Calculated properties

La2RuScO6 (Fm-3m) was studied in SevenNet-l3i5 (machine-learned potential), where its formation energy equals -2.68 eV per atom.